Simulation summary

r²SCAN on HSE06 geometries gives a Mn atom occupying a Ti lattice site in tetragonal SrTiO$_3$ (charge -1, spin 2, about C1 symmetry, nucleus: O with 1 Mn at 1.92 Å, 1 Ti at 1.96 Å and 4 Sr at 2.70 to 2.79 Å, 1.92 Å from the atom with the most spin) (remark: some of the distortion may be the host's own; in a test radical the isotropic part was over 25% off the all-electron value) an isotropic ¹⁷O HFCC of -1.28 MHz and an anisotropic part b of the ¹⁷O hyperfine interaction (A∥ = a$_{iso}$ + 2b) of 1.75 MHz.

r²SCAN on HSE06 geometries predicts that the complex formed by a P atom occupying a Si lattice site and an Al atom occupying a Si lattice site in hafnon (HfSiO$_4$) (charge +1, spin 1/2, about Cs symmetry, nucleus: O with 1 Si at 1.63 Å and 2 Hf at 2.11 to 2.31 Å, 2.77 Å from the atom with the most spin, mean of 2 alike) (remark: in a test radical the isotropic part was over 25% off the all-electron value) has an isotropic ¹⁷O HFCC of -6.35 MHz and an anisotropic part b of the ¹⁷O hyperfine interaction (A∥ = a$_{iso}$ + 2b) of -7.21 MHz.

PBEsol on HSE06 geometries predicts that Ag on Al's site in alpha-Al2O3 (space group R-3c) (charge 0, spin 1, about C3 symmetry, nucleus: O with 4 Al at 1.85 to 1.97 Å, 4.73 Å from the atom with the most spin, mean of 3 alike) has an isotropic ¹⁷O HFCC of -1.59 MHz, an anisotropic part b of the ¹⁷O hyperfine interaction (A∥ = a$_{iso}$ + 2b) of -1.36 MHz, a ¹⁷O NQCC of 2.27 MHz and a spin-up minus spin-down electron count in the atom's Voronoi cell of 0.016 electrons.

DD-PBE0 on HSE06 geometries predicts that Hf on Ga's site next to Li on Ga's site in β-Ga2O3 (space group C2/m) (charge 0, spin 1/2, on the Ga site with 6 O at a mean 2.00 Å and the Ga site with 6 O at a mean 2.00 Å, about C1 symmetry, nucleus: O with 2 Ga at 1.80 to 1.81 Å and 1 Li at 1.98 Å, 2.91 Å from the atom with the most spin) has an isotropic ¹⁷O HFCC of -8.69 MHz, an anisotropic part b of the ¹⁷O hyperfine interaction (A∥ = a$_{iso}$ + 2b) of -5.48 MHz, a ¹⁷O NQCC of 5.79 MHz and a spin-up minus spin-down electron count in the atom's Voronoi cell of 0.030 electrons.

r²SCAN on HSE06 geometries gives a Pd atom occupying a Zn lattice site in wurtzite ZnO (charge 0, spin 1, about Cs symmetry, nucleus: O with 4 Zn at 1.98 to 2.00 Å, 3.06 Å from the atom with the most spin) (remark: in a test radical the isotropic part was over 25% off the all-electron value) an isotropic ¹⁷O HFCC of -6.22 MHz and an anisotropic part b of the ¹⁷O hyperfine interaction (A∥ = a$_{iso}$ + 2b) of -1.37 MHz.

HSE06 hybrid DFT gives P on Si's site next to Zr on Si's site in α-quartz SiO2 (space group P3221) (charge 0, spin 1/2, about C1 symmetry, nucleus: O with 1 P at 1.58 Å and 1 Zr at 1.99 Å, 1.58 Å from the atom with the most spin) (remark: this charge is never the stable one) an isotropic ¹⁷O HFCC of -10.2 MHz, an anisotropic part b of the ¹⁷O hyperfine interaction (A∥ = a$_{iso}$ + 2b) of -3.40 MHz, a ¹⁷O NQCC of -5.34 MHz, a η$_{EFG}$ of 0.32, a spin-up minus spin-down electron count in the atom's Voronoi cell of 0.019 electrons and a net s-electron spin within the atom's projector augmented-wave sphere of 0.001 electrons.

HSE06 hybrid DFT gives the complex formed by an Y atom occupying a Hf lattice site and a Ta atom occupying a Hf lattice site in monoclinic HfO$_2$ (space group No. 14) (charge -1, spin 1/2, about C1 symmetry, nucleus: O with 1 Hf at 2.00 Å, 1 Ta at 2.02 Å and 1 Y at 2.28 Å, 2.02 Å from the atom with the most spin) an isotropic ¹⁷O HFCC of 4.71 MHz, an anisotropic part b of the ¹⁷O hyperfine interaction (A∥ = a$_{iso}$ + 2b) of -3.79 MHz, a ¹⁷O NQCC of -1.97 MHz, a η$_{EFG}$ of 0.72, a spin-up minus spin-down electron count in the atom's Voronoi cell of 0.039 electrons and a net s-electron spin within the atom's projector augmented-wave sphere of -0.001 electrons.

r²SCAN on HSE06 geometries gives the complex formed by an Y atom occupying a Zr lattice site and a La atom occupying a Zr lattice site in zircon-type ZrSiO$_4$ (charge 0, spin 1, about C1 symmetry, nucleus: O with 1 Si at 1.65 Å and 2 Zr at 2.18 to 2.30 Å, 2.27 Å from the atom with the most spin) (remark: the defect's images may have set the spin's place; in a test radical the isotropic part was over 25% off the all-electron value) an isotropic ¹⁷O HFCC of -29.7 MHz and an anisotropic part b of the ¹⁷O hyperfine interaction (A∥ = a$_{iso}$ + 2b) of -24.8 MHz.

DD-PBE0 on HSE06 geometries predicts that Ta on Zr's site next to Y on Zr's site in monoclinic ZrO2 (space group P21/c) (charge +1, spin 1/2, about C1 symmetry, nucleus: O with 2 Zr at 2.17 to 2.19 Å and 1 Y at 2.36 Å, with the most spin) has an isotropic ¹⁷O HFCC of -39.2 MHz, an anisotropic part b of the ¹⁷O hyperfine interaction (A∥ = a$_{iso}$ + 2b) of -118 MHz, a ¹⁷O NQCC of -14.3 MHz and a spin-up minus spin-down electron count in the atom's Voronoi cell of 0.799 electrons.

r²SCAN on HSE06 geometries predicts that a vanadium atom occupying a Ti lattice site in anatase TiO$_2$ (charge -1, spin 1, about C2v symmetry, nucleus: O with 2 Ti at 1.85 to 1.93 Å and 1 V at 2.01 Å, 2.01 Å from the atom with the most spin, mean of 2 alike) (remark: in a test radical the isotropic part was over 25% off the all-electron value) has an isotropic ¹⁷O HFCC of -1.29 MHz and an anisotropic part b of the ¹⁷O hyperfine interaction (A∥ = a$_{iso}$ + 2b) of -1.12 MHz.

HSE06 hybrid DFT gives an Y atom occupying a Sn lattice site in cassiterite (SnO$_2$) (charge 0, spin 1/2, about Cs symmetry, nucleus: O with 3 Sn at 2.06 to 2.10 Å, 2.84 Å from the atom with the most spin, mean of 2 alike) an isotropic ¹⁷O HFCC of -2.49 MHz, an anisotropic part b of the ¹⁷O hyperfine interaction (A∥ = a$_{iso}$ + 2b) of -4.72 MHz, a ¹⁷O NQCC of 6.40 MHz, a η$_{EFG}$ of 0.21, a spin-up minus spin-down electron count in the atom's Voronoi cell of 0.024 electrons and a net s-electron spin within the atom's projector augmented-wave sphere of 0.001 electrons.

HSE06 hybrid DFT gives F on O's site next to La on Hf's site in HfZrO4 (space group Pc) (polar orthorhombic phase, Hf and Zr in alternate (001) planes, charge +1, spin 1/2, on the O site with 1 Hf and 2 Zr at a mean 2.11 Å, about C1 symmetry, nucleus: O with 2 Hf at 2.03 to 2.15 Å and 1 Zr at 2.16 Å, 4.55 Å from the atom with the most spin) (remark: a lower, rearranged state exists) an isotropic ¹⁷O HFCC of -3.29 MHz, an anisotropic part b of the ¹⁷O hyperfine interaction (A∥ = a$_{iso}$ + 2b) of -3.65 MHz, a ¹⁷O NQCC of 1.42 MHz, a η$_{EFG}$ of 0.66, a spin-up minus spin-down electron count in the atom's Voronoi cell of 0.020 electrons and a net s-electron spin within the atom's projector augmented-wave sphere of 0.001 electrons.

r²SCAN on HSE06 geometries predicts that the complex formed by a N atom occupying an O lattice site and an As atom occupying a Ge lattice site in rutile GeO$_2$ (charge +1, spin 1/2, about Cs symmetry, nucleus: O with 1 As at 1.85 Å and 2 Ge at 1.94 Å, 2.43 Å from the atom with the most spin) (remark: in a test radical the isotropic part was over 25% off the all-electron value) has an isotropic ¹⁷O HFCC of 5.15 MHz and an anisotropic part b of the ¹⁷O hyperfine interaction (A∥ = a$_{iso}$ + 2b) of -1.88 MHz.

PBEsol on HSE06 geometries predicts that the complex formed by a native O interstitial and a native O interstitial in bixbyite Y$_2$O$_3$ (charge -1, spin 1/2, about C1 symmetry, nucleus: O with 4 Y at 2.22 to 2.29 Å, 2.78 Å from the atom with the most spin) (remark: this charge is never the stable one) has an isotropic ¹⁷O HFCC of -3.80 MHz, an anisotropic part b of the ¹⁷O hyperfine interaction (A∥ = a$_{iso}$ + 2b) of -6.91 MHz, a ¹⁷O NQCC of -0.77 MHz and a spin-up minus spin-down electron count in the atom's Voronoi cell of 0.044 electrons.

DD-PBE0 on HSE06 geometries gives a Mn atom occupying a La lattice site in hexagonal La$_2$O$_3$ (charge +1, spin 3/2, about Cs symmetry, nucleus: O with 1 Mn at 1.83 Å and 3 La at 2.54 to 2.61 Å, 1.83 Å from the atom with the most spin) (remark: this charge is never the stable one) an isotropic ¹⁷O HFCC of -10.6 MHz, an anisotropic part b of the ¹⁷O hyperfine interaction (A∥ = a$_{iso}$ + 2b) of 3.87 MHz, a ¹⁷O NQCC of 1.56 MHz and a spin-up minus spin-down electron count in the atom's Voronoi cell of 0.073 electrons.

HSE06 hybrid DFT gives a Rh atom occupying an In lattice site in bixbyite In$_2$O$_3$ (space group No. 206) (charge +2, spin 1, on the In site with 6 O at a mean 2.18 Å, about Ci symmetry, nucleus: O with 1 Rh at 1.87 Å and 3 In at 2.28 to 2.45 Å, 1.87 Å from the atom with the most spin, mean of 2 alike) an isotropic ¹⁷O HFCC of -12.4 MHz, an anisotropic part b of the ¹⁷O hyperfine interaction (A∥ = a$_{iso}$ + 2b) of 13.2 MHz, a ¹⁷O NQCC of -2.86 MHz, a η$_{EFG}$ of 0.35, a spin-up minus spin-down electron count in the atom's Voronoi cell of 0.311 electrons and a net s-electron spin within the atom's projector augmented-wave sphere of 0.005 electrons.